Relaxed structures from a DFT study of these cases:
- Mo(CO)6 adsorbed on a full inhibitor layer of ethanol (bound by EtOH → C2H5O* + ½ H2; 6.7 per nm²) on bare TiN(100)
- the reaction Mo(CO)6 → Mo(CO)5* + CO* at a full inhibitor layer of ethanol (bound by EtOH → C2H5O* + ½ H2; 6.7 per nm²) on bare TiN(100)
- the reaction [C2H5O]* + Mo(CO)6 → [C2H5O]Mo(CO)5* + CO at a full inhibitor layer of ethanol (bound by EtOH → C2H5O* + ½ H2; 6.7 per nm²) on bare TiN(100)
- Mo(CO)6 adsorbed on a full inhibitor layer of ethanol (bound by EtOH → C2H5O* + ½ H2; 6.7 per nm²), less one molecule per cell, on bare TiN(100)
- the reaction Mo(CO)6 → Mo(CO)5* + CO* at a full inhibitor layer of ethanol (bound by EtOH → C2H5O* + ½ H2; 6.7 per nm²), less one molecule per cell, on bare TiN(100)

They can include metastable forms and reference structures, such as a clean host or a free molecule. Learned potentials proposed many of the starting structures, and made any amorphous part.

A slab (C28H55MoN80O17Ti80), relaxed in r2SCAN+rVV10 with the first 80 atoms held:
261
Lattice="13.3585 0 0 0 13.3585 0 0 0 30" pbc="T T F"
N 0 0 6
N 6.679 0 6
Ti 4.676 0.668 6
Ti 11.355 0.668 6
N 2.672 1.336 6
N 9.351 1.336 6
Ti 0.668 2.004 6
Ti 7.347 2.004 6
N 5.343 2.672 6
N 12.023 2.672 6
Ti 3.34 3.34 6
Ti 10.019 3.34 6
N 1.336 4.008 6
N 8.015 4.008 6
Ti 6.011 4.676 6
Ti 12.691 4.676 6
N 4.008 5.343 6
N 10.687 5.343 6
Ti 2.004 6.011 6
Ti 8.683 6.011 6
N 0 6.679 6
N 6.679 6.679 6
Ti 4.676 7.347 6
Ti 11.355 7.347 6
N 2.672 8.015 6
N 9.351 8.015 6
Ti 0.668 8.683 6
Ti 7.347 8.683 6
N 5.343 9.351 6
N 12.023 9.351 6
Ti 3.34 10.019 6
Ti 10.019 10.019 6
N 1.336 10.687 6
N 8.015 10.687 6
Ti 6.011 11.355 6
Ti 12.691 11.355 6
N 4.008 12.023 6
N 10.687 12.023 6
Ti 2.004 12.691 6
Ti 8.683 12.691 6
Ti 0 0 8.112
Ti 6.679 0 8.112
N 4.676 0.668 8.112
N 11.355 0.668 8.112
Ti 2.672 1.336 8.112
Ti 9.351 1.336 8.112
N 0.668 2.004 8.112
N 7.347 2.004 8.112
Ti 5.343 2.672 8.112
Ti 12.023 2.672 8.112
N 3.34 3.34 8.112
N 10.019 3.34 8.112
Ti 1.336 4.008 8.112
Ti 8.015 4.008 8.112
N 6.011 4.676 8.112
N 12.691 4.676 8.112
Ti 4.008 5.343 8.112
Ti 10.687 5.343 8.112
N 2.004 6.011 8.112
N 8.683 6.011 8.112
Ti 0 6.679 8.112
Ti 6.679 6.679 8.112
N 4.676 7.347 8.112
N 11.355 7.347 8.112
Ti 2.672 8.015 8.112
Ti 9.351 8.015 8.112
N 0.668 8.683 8.112
N 7.347 8.683 8.112
Ti 5.343 9.351 8.112
Ti 12.023 9.351 8.112
N 3.34 10.019 8.112
N 10.019 10.019 8.112
Ti 1.336 10.687 8.112
Ti 8.015 10.687 8.112
N 6.011 11.355 8.112
N 12.691 11.355 8.112
Ti 4.008 12.023 8.112
Ti 10.687 12.023 8.112
N 2.004 12.691 8.112
N 8.683 12.691 8.112
Ti 4.676 0.639 10.221
Ti 11.361 0.71 10.216
N 9.349 1.332 10.243
Ti 0.67 2.005 10.221
Ti 7.351 2.006 10.229
N 5.346 2.673 10.246
Ti 3.341 3.334 10.225
Ti 10.024 3.366 10.225
N 1.333 4.021 10.238
Ti 12.652 4.641 10.217
Ti 6.018 4.711 10.222
Ti 2.042 6.039 10.218
Ti 8.678 5.979 10.228
N 0.003 6.668 10.237
Ti 4.667 7.319 10.222
Ti 11.353 7.362 10.222
N 9.346 8.005 10.236
Ti 0.668 8.684 10.219
Ti 7.348 8.682 10.224
N 5.343 9.35 10.246
Ti 3.336 10.01 10.223
Ti 10.019 10.019 10.221
N 1.339 10.699 10.231
Ti 12.681 11.316 10.217
Ti 6.014 11.385 10.221
N 10.683 12.033 10.237
Ti 2.041 12.721 10.212
Ti 8.644 12.657 10.212
N 0.003 13.349 10.236
N 6.677 0.005 10.266
N 2.676 1.343 10.258
N 12.02 2.67 10.264
N 8.013 4.002 10.263
N 4.01 5.337 10.267
N 10.684 5.352 10.267
N 6.682 6.685 10.263
N 2.674 8.021 10.257
N 12.021 9.346 10.255
N 8.01 10.678 10.259
N 4.01 12.016 10.266
Ti 13.35 0.018 12.209
Ti 9.359 1.331 12.216
Ti 5.343 2.669 12.214
Ti 1.33 3.994 12.215
Ti 13.355 6.702 12.206
Ti 9.362 8.028 12.219
Ti 5.341 9.349 12.212
Ti 1.328 10.68 12.209
Ti 10.693 12.005 12.212
N 4.672 0.682 12.315
N 11.35 0.652 12.343
N 0.664 2.004 12.298
N 7.348 1.998 12.301
N 3.336 3.334 12.31
N 10.027 3.325 12.31
N 6.019 4.664 12.311
N 12.701 4.678 12.317
N 1.988 6.015 12.328
N 8.68 6.017 12.302
N 4.67 7.363 12.311
N 11.365 7.366 12.311
N 0.662 8.687 12.305
N 7.346 8.69 12.309
N 3.335 10.01 12.308
N 10.032 10.016 12.312
N 6.014 11.337 12.309
N 12.693 11.367 12.338
N 1.986 12.691 12.317
N 8.697 12.69 12.325
Ti 10.707 5.336 12.535
Ti 3.991 5.352 12.549
Ti 3.99 12.029 12.548
Ti 2.673 1.345 12.556
Ti 12.026 2.662 12.605
Ti 8.006 4.005 12.563
Ti 6.697 6.678 12.568
Ti 2.671 8.029 12.575
Ti 12.025 9.354 12.579
Ti 8.007 10.67 12.561
Ti 6.693 13.352 12.57
O 6.66 0.098 14.377
O 2.541 1.326 14.378
O 12.088 2.651 14.406
O 8.066 3.853 14.37
O 4.025 5.19 14.363
O 10.689 5.536 14.355
O 6.677 6.811 14.367
O 2.559 8.019 14.394
O 12.162 9.443 14.409
O 8.142 10.668 14.376
O 3.986 11.871 14.36
H 10.102 7.487 14.683
H 4.342 3.227 14.847
H 13.283 4.992 14.946
H 4.267 9.914 14.892
H 0.648 0.845 14.996
H 1.144 3.678 15.033
H 6.365 8.716 15.04
H 0.728 9.826 15.023
H 10.045 11.158 14.958
H 12.994 11.226 14.985
H 8.537 1.986 15.077
H 9.856 3.176 15.067
H 5.713 4.339 15.138
H 6.229 1.913 15.214
C 4.622 4.235 15.202
H 2.009 6.216 15.166
C 10.067 6.489 15.172
H 0.735 7.462 15.151
C 13.051 10.153 15.229
H 1.877 12.922 15.166
C 1.701 0.643 15.266
H 4.93 0.701 15.28
C 8.787 3.048 15.263
H 9.011 6.221 15.292
C 1.812 7.281 15.326
H 5.025 7.563 15.292
C 6.117 7.678 15.318
C 4.493 10.927 15.264
H 5.587 11.038 15.315
C 8.998 11.309 15.279
H 8.785 12.387 15.263
C 6.014 0.844 15.375
C 0.271 4.133 15.521
C 12.502 3.129 15.649
O 11.576 13.143 16.149
H 11.648 3.602 16.151
H 12.818 2.276 16.264
H 11.829 6.863 16.345
H 0.589 4.484 16.507
C 10.782 6.598 16.505
C 4.151 4.393 16.634
H 2.778 10.973 16.567
C 3.862 11.097 16.632
C 6.5 0.427 16.749
C 1.963 1.086 16.692
C 8.46 3.413 16.698
H 3.067 4.287 16.698
C 6.662 7.388 16.703
H 7.733 7.595 16.749
C 2.18 7.671 16.744
H 9.126 9.702 16.717
C 12.722 9.942 16.693
C 8.812 10.747 16.674
H 7.574 0.597 16.848
H 1.812 2.161 16.801
H 7.403 3.244 16.918
H 8.681 4.467 16.876
H 3.241 7.483 16.919
H 1.985 8.729 16.924
H 11.692 10.247 16.891
H 6.306 12.725 16.916
H 2.99 0.854 16.979
H 4.425 5.375 17.024
H 10.743 5.648 17.043
H 6.505 6.339 16.963
H 12.824 8.893 16.971
H 7.761 10.804 16.964
H 4.068 12.09 17.035
H 10.324 7.369 17.13
H 4.608 3.629 17.269
H 4.25 10.351 17.329
H 0.035 10.532 17.324
C 11.625 13.181 17.29
H 1.289 0.569 17.378
H 9.055 2.812 17.39
H 6.161 8.013 17.447
H 9.396 11.318 17.399
H 5.993 1 17.529
H 1.602 7.083 17.463
O 12.747 2.961 19.03
C 12.372 1.888 19.141
Mo 11.703 13.31 19.344
C 9.743 0.572 19.39
O 8.648 0.89 19.447
O 1.315 12.137 19.448
C 0.266 12.585 19.39
C 11.079 11.363 19.565
O 10.755 10.279 19.709
C 11.773 0.157 21.385
O 11.812 0.281 22.519

A slab (C22H55N80O11Ti80), relaxed in r2SCAN+rVV10 with the first 80 atoms held:
248
Lattice="13.3585 0 0 0 13.3585 0 0 0 25" pbc="T T F"
N 0 0 6
N 6.679 0 6
Ti 4.676 0.668 6
Ti 11.355 0.668 6
N 2.672 1.336 6
N 9.351 1.336 6
Ti 0.668 2.004 6
Ti 7.347 2.004 6
N 5.343 2.672 6
N 12.023 2.672 6
Ti 3.34 3.34 6
Ti 10.019 3.34 6
N 1.336 4.008 6
N 8.015 4.008 6
Ti 6.011 4.676 6
Ti 12.691 4.676 6
N 4.008 5.343 6
N 10.687 5.343 6
Ti 2.004 6.011 6
Ti 8.683 6.011 6
N 0 6.679 6
N 6.679 6.679 6
Ti 4.676 7.347 6
Ti 11.355 7.347 6
N 2.672 8.015 6
N 9.351 8.015 6
Ti 0.668 8.683 6
Ti 7.347 8.683 6
N 5.343 9.351 6
N 12.023 9.351 6
Ti 3.34 10.019 6
Ti 10.019 10.019 6
N 1.336 10.687 6
N 8.015 10.687 6
Ti 6.011 11.355 6
Ti 12.691 11.355 6
N 4.008 12.023 6
N 10.687 12.023 6
Ti 2.004 12.691 6
Ti 8.683 12.691 6
Ti 0 0 8.112
Ti 6.679 0 8.112
N 4.676 0.668 8.112
N 11.355 0.668 8.112
Ti 2.672 1.336 8.112
Ti 9.351 1.336 8.112
N 0.668 2.004 8.112
N 7.347 2.004 8.112
Ti 5.343 2.672 8.112
Ti 12.023 2.672 8.112
N 3.34 3.34 8.112
N 10.019 3.34 8.112
Ti 1.336 4.008 8.112
Ti 8.015 4.008 8.112
N 6.011 4.676 8.112
N 12.691 4.676 8.112
Ti 4.008 5.343 8.112
Ti 10.687 5.343 8.112
N 2.004 6.011 8.112
N 8.683 6.011 8.112
Ti 0 6.679 8.112
Ti 6.679 6.679 8.112
N 4.676 7.347 8.112
N 11.355 7.347 8.112
Ti 2.672 8.015 8.112
Ti 9.351 8.015 8.112
N 0.668 8.683 8.112
N 7.347 8.683 8.112
Ti 5.343 9.351 8.112
Ti 12.023 9.351 8.112
N 3.34 10.019 8.112
N 10.019 10.019 8.112
Ti 1.336 10.687 8.112
Ti 8.015 10.687 8.112
N 6.011 11.355 8.112
N 12.691 11.355 8.112
Ti 4.008 12.023 8.112
Ti 10.687 12.023 8.112
N 2.004 12.691 8.112
N 8.683 12.691 8.112
Ti 4.675 0.642 10.222
Ti 11.362 0.708 10.216
N 9.348 1.333 10.242
Ti 0.669 2.003 10.221
Ti 7.349 2.008 10.228
N 5.345 2.675 10.246
Ti 3.34 3.33 10.224
Ti 10.022 3.367 10.224
N 1.333 4.02 10.238
Ti 12.652 4.64 10.217
Ti 6.018 4.712 10.224
Ti 2.042 6.04 10.218
Ti 8.675 5.981 10.228
N 0.003 6.667 10.236
Ti 4.671 7.321 10.223
Ti 11.354 7.362 10.222
N 9.347 8.006 10.236
Ti 0.668 8.685 10.22
Ti 7.348 8.684 10.23
N 5.345 9.353 10.246
Ti 3.337 10.009 10.222
Ti 10.018 10.019 10.225
N 1.34 10.698 10.231
Ti 12.68 11.315 10.218
Ti 6.018 11.387 10.224
N 10.682 12.033 10.235
Ti 2.04 12.722 10.211
Ti 8.644 12.66 10.209
N 0.002 13.348 10.234
N 6.676 0.007 10.265
N 2.676 1.343 10.258
N 12.02 2.669 10.264
N 8.013 4.003 10.264
N 4.01 5.337 10.268
N 10.684 5.352 10.266
N 6.682 6.686 10.266
N 2.675 8.021 10.258
N 12.02 9.346 10.256
N 8.012 10.68 10.26
N 4.011 12.016 10.266
Ti 13.351 0.015 12.205
Ti 9.356 1.33 12.214
Ti 5.341 2.67 12.217
Ti 1.328 3.992 12.216
Ti 13.356 6.702 12.206
Ti 9.36 8.024 12.216
Ti 5.344 9.35 12.214
Ti 1.328 10.679 12.208
Ti 10.693 12.004 12.209
N 11.348 0.65 12.341
N 4.668 0.684 12.316
N 0.664 2.001 12.298
N 7.348 2.002 12.3
N 3.331 3.329 12.307
N 10.026 3.324 12.306
N 6.019 4.666 12.307
N 12.702 4.675 12.314
N 1.988 6.015 12.327
N 8.68 6.02 12.308
N 4.672 7.364 12.316
N 11.365 7.362 12.306
N 0.661 8.687 12.308
N 7.35 8.689 12.31
N 3.335 10.011 12.304
N 10.027 10.017 12.321
N 6.019 11.343 12.309
N 12.696 11.365 12.339
N 1.988 12.69 12.314
N 8.694 12.695 12.318
Ti 10.713 5.329 12.531
Ti 3.987 5.353 12.532
Ti 3.99 12.031 12.535
Ti 6.691 0.003 12.579
Ti 2.67 1.343 12.568
Ti 12.023 2.656 12.603
Ti 8.006 4.008 12.563
Ti 6.693 6.683 12.583
Ti 2.671 8.031 12.572
Ti 12.025 9.356 12.586
Ti 8.01 10.688 12.584
O 6.656 0.108 14.375
O 2.52 1.295 14.389
O 12.078 2.633 14.403
O 8.067 3.857 14.369
O 4.022 5.149 14.351
O 10.718 5.506 14.357
O 6.655 6.788 14.384
O 2.556 8.014 14.393
O 12.113 9.406 14.417
O 8.093 10.585 14.39
O 3.998 11.853 14.351
H 10.21 7.475 14.626
H 4.475 3.18 14.694
H 4.337 9.877 14.773
H 0.062 4.888 14.908
H 0.628 0.806 15.009
H 1.179 3.491 15.048
H 0.592 10.163 14.961
H 12.267 12.045 14.984
H 8.527 1.987 15.075
H 9.849 3.175 15.08
C 4.659 4.179 15.136
H 5.742 4.362 15.127
H 2.031 6.194 15.145
C 10.12 6.5 15.142
H 0.726 7.408 15.093
H 1.837 12.855 15.082
H 8.346 8.725 15.201
H 9.786 9.755 15.185
C 4.561 10.877 15.186
H 5.653 11.009 15.202
C 1.681 0.571 15.25
H 6.222 1.865 15.318
C 8.778 3.047 15.267
H 9.052 6.276 15.255
H 4.911 7.247 15.332
C 1.802 7.254 15.301
H 6.127 8.539 15.298
C 8.699 9.757 15.348
H 4.952 0.624 15.366
C 6.036 0.786 15.433
C 5.984 7.453 15.421
C 12.93 10.025 15.37
C 0.338 4.023 15.513
C 12.495 3.11 15.648
C 12.362 11.357 15.828
H 11.668 3.663 16.11
H 13.035 9.352 16.232
H 12.726 2.25 16.293
H 11.874 6.847 16.343
H 11.375 11.22 16.274
H 0.671 4.383 16.49
C 10.812 6.63 16.485
H 2.893 10.831 16.546
H 3.053 3.927 16.551
C 4.114 4.172 16.551
C 3.977 10.96 16.582
H 13.017 11.82 16.571
C 1.969 0.915 16.699
C 8.44 3.41 16.7
C 2.113 7.647 16.73
C 6.581 0.31 16.764
H 7.653 0.507 16.834
C 6.515 7.017 16.774
C 8.372 10.225 16.752
H 3.017 0.712 16.927
H 1.775 1.97 16.897
H 7.379 3.252 16.906
H 8.668 4.462 16.881
H 6.427 5.936 16.886
H 7.567 7.286 16.889
H 3.174 7.492 16.938
H 1.88 8.697 16.912
H 7.297 10.171 16.938
H 8.69 11.26 16.89
H 6.426 12.595 16.877
H 4.245 5.151 17.017
H 4.195 11.928 17.036
H 10.72 5.708 17.062
H 10.37 7.445 17.064
H 4.638 3.427 17.155
H 4.394 10.174 17.219
H 1.347 0.316 17.368
H 9.021 2.802 17.397
H 1.535 7.034 17.427
H 8.88 9.6 17.49
H 6.081 0.825 17.589
H 5.948 7.499 17.575

A slab (C28H55MoN80O17Ti80), relaxed in r2SCAN+rVV10 with the first 80 atoms held:
261
Lattice="13.3585 0 0 0 13.3585 0 0 0 30" pbc="T T F"
N 0 0 6
N 6.679 0 6
Ti 4.676 0.668 6
Ti 11.355 0.668 6
N 2.672 1.336 6
N 9.351 1.336 6
Ti 0.668 2.004 6
Ti 7.347 2.004 6
N 5.343 2.672 6
N 12.023 2.672 6
Ti 3.34 3.34 6
Ti 10.019 3.34 6
N 1.336 4.008 6
N 8.015 4.008 6
Ti 6.011 4.676 6
Ti 12.691 4.676 6
N 4.008 5.343 6
N 10.687 5.343 6
Ti 2.004 6.011 6
Ti 8.683 6.011 6
N 0 6.679 6
N 6.679 6.679 6
Ti 4.676 7.347 6
Ti 11.355 7.347 6
N 2.672 8.015 6
N 9.351 8.015 6
Ti 0.668 8.683 6
Ti 7.347 8.683 6
N 5.343 9.351 6
N 12.023 9.351 6
Ti 3.34 10.019 6
Ti 10.019 10.019 6
N 1.336 10.687 6
N 8.015 10.687 6
Ti 6.011 11.355 6
Ti 12.691 11.355 6
N 4.008 12.023 6
N 10.687 12.023 6
Ti 2.004 12.691 6
Ti 8.683 12.691 6
Ti 0 0 8.112
Ti 6.679 0 8.112
N 4.676 0.668 8.112
N 11.355 0.668 8.112
Ti 2.672 1.336 8.112
Ti 9.351 1.336 8.112
N 0.668 2.004 8.112
N 7.347 2.004 8.112
Ti 5.343 2.672 8.112
Ti 12.023 2.672 8.112
N 3.34 3.34 8.112
N 10.019 3.34 8.112
Ti 1.336 4.008 8.112
Ti 8.015 4.008 8.112
N 6.011 4.676 8.112
N 12.691 4.676 8.112
Ti 4.008 5.343 8.112
Ti 10.687 5.343 8.112
N 2.004 6.011 8.112
N 8.683 6.011 8.112
Ti 0 6.679 8.112
Ti 6.679 6.679 8.112
N 4.676 7.347 8.112
N 11.355 7.347 8.112
Ti 2.672 8.015 8.112
Ti 9.351 8.015 8.112
N 0.668 8.683 8.112
N 7.347 8.683 8.112
Ti 5.343 9.351 8.112
Ti 12.023 9.351 8.112
N 3.34 10.019 8.112
N 10.019 10.019 8.112
Ti 1.336 10.687 8.112
Ti 8.015 10.687 8.112
N 6.011 11.355 8.112
N 12.691 11.355 8.112
Ti 4.008 12.023 8.112
Ti 10.687 12.023 8.112
N 2.004 12.691 8.112
N 8.683 12.691 8.112
Ti 4.672 0.636 10.222
Ti 11.379 0.686 10.24
N 9.355 1.333 10.241
Ti 0.672 1.983 10.238
Ti 7.348 2.005 10.22
N 5.345 2.674 10.243
Ti 3.339 3.333 10.223
Ti 10.026 3.369 10.22
N 1.332 4.016 10.241
Ti 12.655 4.641 10.214
Ti 6.019 4.716 10.22
Ti 2.042 6.048 10.216
Ti 8.679 5.977 10.223
N 0.003 6.673 10.238
Ti 4.661 7.323 10.226
Ti 11.351 7.35 10.22
N 9.347 8.01 10.235
Ti 0.669 8.701 10.236
Ti 7.345 8.68 10.225
N 12.016 9.347 10.247
N 5.339 9.353 10.245
Ti 3.323 10.016 10.243
Ti 10.014 10.036 10.225
N 1.337 10.702 10.236
Ti 12.684 11.347 10.238
Ti 6.026 11.383 10.221
N 10.682 12.036 10.248
Ti 8.65 12.66 10.21
N 0.003 13.351 10.233
N 6.677 0.007 10.257
N 2.678 1.344 10.255
N 12.025 2.665 10.27
N 8.014 4.002 10.26
N 4.01 5.339 10.268
N 10.686 5.348 10.262
N 6.68 6.686 10.264
N 2.67 8.025 10.263
N 8.011 10.679 10.254
N 4.012 12.015 10.264
Ti 2.018 12.726 10.254
Ti 9.357 1.337 12.208
Ti 5.349 2.668 12.207
Ti 1.332 3.992 12.213
Ti 13.354 6.7 12.204
Ti 9.352 8.021 12.208
Ti 5.337 9.342 12.212
Ti 0.003 0.006 12.317
N 4.687 0.683 12.318
N 11.341 0.667 12.328
N 0.681 2.021 12.323
N 7.35 2.002 12.292
N 3.34 3.333 12.299
N 10.027 3.324 12.299
N 6.021 4.666 12.301
N 12.706 4.679 12.318
N 1.986 6.011 12.326
N 8.686 6.02 12.306
N 11.355 7.348 12.301
N 4.669 7.363 12.316
N 0.652 8.68 12.323
N 7.344 8.684 12.303
N 3.335 10.003 12.317
N 10.005 10.008 12.317
Ti 1.313 10.688 12.271
N 6.026 11.337 12.301
N 12.639 11.323 12.263
Ti 10.675 12.017 12.287
N 2.061 12.72 12.275
N 8.684 12.698 12.304
Ti 3.999 5.348 12.541
Ti 11.999 9.358 12.547
Ti 4.01 12.028 12.549
Ti 6.708 0.004 12.578
Ti 2.688 1.36 12.632
Ti 12.017 2.653 12.583
Ti 8.012 4.003 12.558
Ti 10.713 5.338 12.554
Ti 6.696 6.679 12.572
Ti 2.656 8.017 12.642
Ti 7.999 10.678 12.592
C 0.467 12.271 14.119
O 8.057 3.889 14.347
O 4.067 5.169 14.345
O 3.982 11.831 14.346
O 6.724 0.103 14.369
O 2.688 1.416 14.438
O 12.025 2.611 14.393
O 10.734 5.475 14.372
O 6.688 6.819 14.38
O 2.572 7.952 14.436
O 12.015 9.346 14.363
O 8.087 10.581 14.39
O 0.923 11.313 14.607
O 10.749 12.279 14.613
H 4.202 9.84 14.796
H 4.4 3.262 14.994
H 10.336 7.375 15.018
H 6.27 8.714 15.043
H 1.145 3.43 15.127
H 5.781 4.391 15.124
H 9.902 9.91 15.06
H 6.164 1.879 15.202
C 4.695 4.294 15.247
H 13.303 4.759 15.198
H 9.021 6.199 15.222
H 12.63 7.572 15.169
H 0.449 8.897 15.205
H 8.642 2.187 15.315
C 10.109 6.331 15.294
H 4.997 7.499 15.285
C 6.081 7.663 15.323
C 12.749 8.658 15.336
H 8.549 8.792 15.258
C 8.842 9.85 15.329
C 3.973 10.794 15.293
C 6.131 0.801 15.429
C 8.699 3.281 15.433
H 9.758 3.557 15.4
H 5.078 0.503 15.481
C 2.338 0.786 15.643
H 2.871 6.324 15.597
H 1.225 6.936 15.598
C 2.28 7.237 15.614
C 11.191 12.674 15.613
H 2.749 13.132 15.633
H 1.243 0.693 15.67
C 12.487 2.851 15.661
C 0.285 3.835 15.672
H 2.96 10.689 15.694
H 5.957 11.206 15.962
H 12.836 1.876 16.117
H 11.671 3.221 16.296
C 4.966 11.068 16.395
C 6.85 0.532 16.734
H 7.895 0.824 16.658
C 8.052 3.721 16.73
H 0.6 4.062 16.694
C 4.292 4.592 16.68
C 10.597 6.061 16.705
C 6.617 7.403 16.719
C 12.288 9.033 16.727
C 8.624 10.364 16.736
H 7.026 3.358 16.796
H 3.218 4.465 16.819
H 8.03 4.81 16.775
H 11.674 6.227 16.784
H 7.684 7.62 16.779
H 8.874 11.426 16.793
C 2.809 1.533 16.872
H 3.89 1.671 16.862
C 2.571 8.047 16.861
H 3.627 8.318 16.907
H 11.245 8.757 16.885
H 1.982 8.965 16.901
H 12.377 10.11 16.86
H 4.69 11.968 16.95
H 2.34 2.511 16.953
H 10.386 5.033 16.998
H 4.551 5.615 16.953
H 6.467 6.361 16.997
H 6.815 12.835 16.992
H 4.994 10.234 17.1
H 7.589 10.237 17.052
Mo 11.989 0.073 17.338
C 0.345 12.337 17.302
H 4.804 3.915 17.367
H 10.097 6.722 17.418
H 6.102 8.033 17.449
H 9.264 9.828 17.44
H 6.398 1.103 17.549
H 12.894 8.537 17.488
O 1.268 11.68 17.488
H 8.598 3.346 17.594
H 2.336 7.45 17.746
H 2.551 0.956 17.764
C 10.31 1.007 18.012
C 11.354 11.999 18.476
O 9.427 1.402 18.63
C 12.905 1.076 18.864
O 10.983 11.151 19.165
O 0.068 1.645 19.711
